Computed values

Calculations on TaAu6Al [P4/mmm, no. 123] (lattice fixed to that of TaPt6Al) with r2SCAN meta-GGA yield a computed band gap of 0.0 eV.
With GGA-PBEsol, we obtain for Sr2RuGaO6 [Fm-3m, no. 225] (remark: not the ground state) a G_VRH of 92.09 GPa, a Young's modulus E in the Hill approximation of 234.8 GPa, a single-crystal elastic constant C11 of 293.3 GPa, a single-crystal elastic constant C12 of 113.9 GPa, a single-crystal elastic constant C44 of 93.73 GPa and a largest single-site spin moment (m_max) of 1.556 Bohr magnetons.
With HSE06 hybrid DFT, we obtain for La4O [Pm-3m, no. 221] a K_0 of 47 GPa.
With PET-OMAD-S (machine-learned potential), we obtain for beta-RbSiH3 a V/N of 17 A^3/atom.
Calculations on Sn2PbSi [P-6m2] with PBEsol+D3(BJ) yield an E_f of 0.2 eV atom⁻¹.
Calculations on In2GaAl3P6 [P3m1, no. 156] with SOGGA yield a V/N of 22 A^3/atom.
Calculations on SrMgAg2In2 [P-3m1, no. 164] (shear strain of +1.5% between the [1-100] and [0001] directions) with r2SCAN+SOC yield an electronic density of states near the Fermi level (within about 0.2 eV) of 0.394 states/eV per atom, a ΔE vs. the undeformed cell of 0.289 meV atom⁻¹ and a τ_shear of 0.254 GPa.
With GGA-PBEsol, we obtain for RuCo8 [I4/mmm, no. 139] (remark: without LO-TO splitting) a highest optical phonon frequency at Γ of 274 cm⁻¹.
Calculations on Ba2TiSnO6 [Fm-3m, no. 225] (under an applied pressure of 3 GPa) with BLYP yield a computed band gap of 2.3 eV.
Calculations on Te3SeO8 [C2] with HSE06 hybrid DFT (remark: doubtful: it includes the strain energy of another functional's geometry) yield a TeO2–SeO2 mixing energy (P41212 endmembers as reference) of 0.769 meV atom⁻¹.
Calculations on NbNi4 [I4/m, no. 87] with HSE06 hybrid DFT yield a computed band gap of 0.0 eV.
With r2SCAN+D3(BJ)-ATM, we obtain for Na3GaP2O8 [C2/m, no. 12] an electron effective mass of 0.49 m_e.
With DD-r2SCANH, we obtain for BaPbF6 [R-3m, no. 166] (lattice fixed to that of BaSnF6) a computed E_g^dir of 8.156 eV.
With HSE06 hybrid DFT, we obtain for Al4CO4 [I-4] a lowest zone-center optical phonon frequency (negative if imaginary) of 271.8 cm⁻¹.
Calculations on Co2AlGe [P4/mmm] with optB88-vdW yield an E_f of -0.3 eV atom⁻¹.
With DFT-LDA, we obtain for ordered InAs0.75Sb0.25 [Amm2, no. 38] a V/N of 29 A^3/atom.
Calculations on CaO2 [Pa-3, no. 205] with HSE06 hybrid DFT yield a computed band gap of 5.8 eV.
With r2SCAN+rVV10, we obtain for SrCaSc2Sb2O2 [Pmm2] an E_f of -2.3 eV atom⁻¹.
Calculations on NbV2 [Fd-3m] with vdW-DF3-opt2 yield a V/N of 15 A^3/atom.
With PET-OMAD-S (machine-learned potential), we obtain for IrCd2 [Fm-3m, no. 225] (remark: without LO-TO splitting) a highest optical phonon frequency at Γ of 146 cm⁻¹.
Calculations on ordered Ga0.5Al0.5N [P4/nmm, no. 129] with HSE06+BSE yield an index of refraction n at a wavelength of 589 nm accounting for electron-hole attraction of 2.479.
Calculations on Mn2RuC6As6 [P-31m, no. 162] with HISS yield a largest single-site spin moment (m_max) of 4.605 Bohr magnetons.
Calculations on SrPtGe2 [R-3m] with BEEF-vdW yield an electronic density of states near the Fermi level (within about 0.2 eV) of 0.299 states/eV per atom and a mean Fermi velocity ⟨v_F⟩ of 7.051 10⁵ m/s.
Calculations on A15 V3Pt ((001) biaxial strain, ε = +1.6%) with MEAM (force field) (remark: without LO-TO splitting) yield a highest optical phonon frequency at Γ of 263 cm⁻¹.